DFT (PBE) gives Pb2HfTiO6 (space group P4mm) (remark: doubtful: it includes the strain energy of another functional's geometry) a formation enthalpy of -2.4 eV/atom. DFT (PBEsol) gives W3VGeSi7 (space group I4mm) a formation enthalpy of -0.4 eV/atom. DFT (PBEsol) gives Ni4TiAl3 (space group Im-3m) a formation enthalpy of -0.6 eV/atom. DFT (PBE) gives In3BP3Sb (space group P3m1) (remark: doubtful: it includes the strain energy of another functional's geometry) a formation enthalpy of 0.2 eV/atom. DFT (PBE) gives ScInGa2O6 (space group Cm) a formation enthalpy of -2.1 eV/atom. DFT (LDA) gives CaH12O6I2 (space group P321) (remark: doubtful: it includes the strain energy of another functional's geometry) a formation enthalpy of -1.5 eV/atom. DFT (PBE) gives AuInSTe (space group R3m) a formation enthalpy of -0.2 eV/atom. DFT (PBEsol) predicts that CuGa2Al3O8 (space group Cm) has a formation enthalpy of -2.3 eV/atom.